Simulation summary

[vdW-DF3-opt2] AlCa2Sr (space group P4/mmm, No. 123), (110) face, 10.7 Å film (remark: doubtful: it includes the strain energy of another functional's geometry): surface energy σ = 0.57 J m-2
[HSE] YCo3Ga2 (space group P6/mmm): density of states within about 0.4 eV of the Fermi energy = 0.348 states/eV per atom, electron spin polarization in an energy window around EF = 4.12 %, maximum local spin moment = 1.883 μB
[HSE] MgIn2GeO6 (space group R3), neutral Mg-on-In antisite (site 1 of 2), 40-atom cell, from the pure elements (remark: doubtful: it includes the strain energy of another functional's geometry): formation energy E_f = 0.50 eV
[GGA-PBEsol] γ-tellurium dioxide, Be replacing Te, 1 in 8: ΔE_sub = -1.55 eV
[GGA-PBEsol] Al2Ti3Zn (space group P4/mmm, No. 123), (101) face, 10.8 Å film: E_vac − EF = 3.95 eV
[r2SCAN+rVV10] alpha-copper(II) orthovanadate, Au replacing Cu (4-fold site), 1 in 6: M_tot per cell = 4 μB, maximum local spin moment = 0.600 μB
[r²SCAN] Co4FeZr (space group F-43m, No. 216), neutral Fe vacancy defect, 24-atom cell: density of states within about 0.4 eV of the Fermi energy = 0.949 states/eV per atom, electron spin polarization in an energy window around EF = -60.23 %, M_tot per cell = 31.37 μB, maximum local spin moment = 3.140 μB
[PET-OMAD-S (machine-learned potential)] Hf8Sn (space group I4/mmm, No. 139): mean atomic volume = 21.5 Å^3/atom
[r²SCAN] O4WZn2 (space group C2/c, No. 15), (001) face, 6.5 Å film (remark: doubtful: the cells may differ in a second way, such as a distortion that only some of them made, so their differences needn't come from the stated change): surface energy σ = 0.86 J m-2
[HISS] Al4NiRh2 (space group R-3m, No. 166), (0001) face, 13.3 Å film (remark: doubtful: it includes the strain energy of another functional's geometry): surface energy σ = 1.66 J m-2
[HSE] O8SnV3 (space group P2, No. 3): density of states within about 0.4 eV of the Fermi energy = 0.001 states/eV per atom, maximum local spin moment = 0.893 μB
[r²SCAN] Al3SiSr (space group I4mm, No. 107), Ge replacing Si, 1 in 5: ΔE_sub = -0.22 eV
[HSE] In3Te2 (space group R-3m), (11-20) surface, 6.5 Å film (remark: doubtful): E_vac − EF = 4.24 eV
[r2SCAN+rVV10] wolframite-type gallium tantalate: formation energy per atom = -2.75 eV atom⁻¹
[GGA-PBEsol] Zn7Al (space group I4/mmm), (100) surface, 9.7 Å film: calculated electronic band gap = 0.00 eV
[BLYP] AlAs3In2 (space group C2, No. 5), (100) face, 18.9 Å film: ionization potential (IP) = 4.71 eV
[r2SCAN+SOC] TeTi5 (space group Cmmm, No. 65), (100) face, 8.1 Å film: surface energy σ = 1.54 J m-2
[HSE] Nb8AsP7 (space group Amm2), Pb substituting for P (site 4 of 5), 1 in 14: density of states within about 0.4 eV of the Fermi energy = 0.232 states/eV per atom
[r²SCAN] H2P2ZrO6, F substituting for O in a sheet, 1 in 18: a-axis lattice constant = 5.534 angstrom, z_max − z_min of the atomic positions = 6.104 angstrom, average nearest-neighbor distance at the doped site = 1.587 angstrom, ΔA_atom/A_atom = 3.132 %
[GGA-PBEsol] ordered Hf0.5Zr0.5Ni2 (space group F-43m, No. 216), neutral Hf-on-Ni antisite, 24-atom cell, from the pure elements: formation energy E_f = 1.03 eV
[r2SCAN+D3(BJ)] BaS4Ti (space group C2/c, No. 15), (001) face, 13.9 Å film: ionization potential (IP) = 5.41 eV
[HISS] B6Nb2Y (space group P6/mmm, No. 191): density of states within about 0.2 eV of the Fermi energy = 0.197 states/eV per atom
[LDA] SnS2 (tin disulfide) (space group Fd-3m, No. 227): G_VRH = 28.76 GPa, Hill-averaged Young's modulus = 70.80 GPa, elastic tensor component C11 = 71.47 GPa, elastic tensor component C12 = 30.01 GPa, elastic tensor component C44 = 35.82 GPa, Hill-averaged Poisson ratio = 0.231
[GGA-PBEsol] Ni2Si (dinickel silicide) (space group P-62m, No. 189), (10-10) face, 11.1 Å film: E_vac − EF = 5.06 eV; vs observed: Ni2Si (Pnma): work function 4.94 eV